First-principles data

1. zinc oxide, Li_{Zn}-S_{O} pair, Q = 0, S = 1/2, point group ~Cs: HSE (remark: this charge is never the stable one) total spin-up minus spin-down population of the Li atoms 0.03 electrons, total spin-up minus spin-down population of the O atoms 0.32 electrons, total spin-up minus spin-down population of the S atoms 0.60 electrons, total spin-up minus spin-down population of the Zn atoms 0.05 electrons
2. α-quartz SiO2 (P3221), Sn on Si's site next to interstitial Li, charge 0, spin 1/2, about C1 symmetry: DD-PBE0 on HSE06 geometries total spin-up minus spin-down population of the Li atoms 0.00 electrons, total spin-up minus spin-down population of the O atoms 0.51 electrons, total spin-up minus spin-down population of the Si atoms 0.01 electrons, total spin-up minus spin-down population of the Sn atoms 0.49 electrons